Computed values

1. PtBa2Si(0 1 0) (Amm2, #38), 10.1 Å film: r2SCAN+SOC calculated band gap 0.00 eV
2. La2NBi, (100) film, about 7 Å thick, with Y for the outermost La: HISS work function 3.16 eV
3. Ir2CoPt (R3m), (11-20) surface, 8.1 Å film: GGA-PBEsol mean distance to the nearest neighbour 2.523 Å, distance between the film's outermost nuclei 6.709 Å, shortest distance between two atoms 2.415 Å
4. Ruddlesden-Popper Ba2ZrO4 (I4/mmm), Ir substituting for Zr, 1 in 5: HSE calculated widest gap near the Fermi level 1.989 eV, calculated gap between filled and empty levels 1.638 eV, net spin moment of the cell 1 μB, largest spin moment on one atom 0.684 μB
5. Cu4Pt3Co (C2, #5): r²SCAN lattice constant a 5.341 Å, lattice constant b 14.69 Å, lattice constant c 3.705 Å, density 14.25 g/cm³, mean distance to the nearest neighbour 2.579 Å, mean distance from Cu to its 12 nearest neighbours 2.646 Å
6. PbFCl-type YSF(1 0 0), 3.7 Å film: SG4 ionization potential 6.34 eV
7. Ni5Co (P2/m, #10): vdW-DF-cx density of states within about 0.2 eV of the Fermi level 1.365 states/eV per atom, spin polarisation near the Fermi level -75.88 %, largest spin moment on one atom 1.654 μB
8. Pd2BaP4 (I4/mmm, #139), O atom occupying a P lattice site (O_P), 1 in 16: WC density of states within about 0.4 eV of the Fermi level 0.265 states/eV per atom
9. ordered Ba0.75Sr0.25PtTe (C2/m, #12): HSE calculated band gap 0.00 eV
10. ordered Cd0.75Hg0.25Te (Amm2, #38): PBE0 calculated band gap 1.82 eV [experiment: Cd0.75Hg0.25Te (alloy, F-43m): optical gap = 1.15 eV (film, electrodeposited as x = 0.72, annealed at 300 C with Hg loss, optical absorption)]
11. ordered Mg0.5Zn0.5Se0.125Te0.875 (Pmm2, #25): BLYP volume 32.8 Å³ per atom
12. ZnCuY (P-62m, #189): GGA-PBEsol elastic constant C33 113.0 GPa, elastic constant C44 51.85 GPa, Poisson's ratio (Hill average) 0.325, longitudinal speed of sound in a polycrystal 4.461 km/s, transverse speed of sound in a polycrystal 2.272 km/s, elastic Debye temperature 289.2 K
13. CoY3Te(1 1 0) (P2_1/m, #11), 13.8 Å film: HSE work function 3.15 eV
14. Mn2Al (I4/mmm), Co substituting for Mn, 1 in 18: optB88-vdW (remark: doubtful: it includes the strain energy of another functional's geometry) substitution energy 0.23 eV
15. SrLaGa2 (P21/m), (010) surface, 10.8 Å film: r²SCAN mean distance to the nearest neighbour 2.913 Å, distance between the film's outermost nuclei 8.969 Å, shortest distance between two atoms 2.611 Å
16. PtMnGe(11-20) (P-6m2, #187), 6.4 Å film: MS-B86bl work function 4.43 eV
17. BiSnInMg(1 1 0) (P4mm, #99), 9.7 Å film: MGGAC (remark: doubtful) density of states within about 0.2 eV of the Fermi level 0.336 states/eV per atom
18. YMnSi (Pnma), neutral Y vacancy, 24-atom cell: r²SCAN mean outward shift of the defect site's first shell of neighbours -0.012 Å, largest shift of a host atom 0.076 Å
19. Mo2TaSe4S2 (Cm, #8): rev-vdW-DF2 density of states within about 0.4 eV of the Fermi level 0.381 states/eV per atom, energy of mixing from TaMo2Se6 and TaMo2S6 in the Cm structure -2.921 meV/atom
20. ScPdIn2 (C2/m), (110) surface, 4.5 Å film: HSE12 (remark: doubtful: it includes the strain energy of another functional's geometry) surface energy 1.07 J/m²
21. Al2S2Se (C2/m), sheet, 4 layers: HSE06+D3 (remark: doubtful) mean electron effective mass 0.67 electron masses
22. Ga6Co5(0 0 1) (Immm, #71), 12.0 Å film: r²SCAN work function 4.75 eV
23. GdIr2Si2 (I4/mmm), (100) surface, 8.1 Å film: v2-sregTM (remark: not the ground state) calculated band gap 0.00 eV
24. KNaRu2O6 (C2/c): r²SCAN (remark: not the ground state) shear modulus (Hill average) 9.32 GPa, Young's modulus (Hill average) 24.52 GPa, largest spin moment on one atom 0.482 μB, Poisson's ratio (Hill average) 0.315, longitudinal speed of sound in a polycrystal 3.277 km/s, transverse speed of sound in a polycrystal 1.702 km/s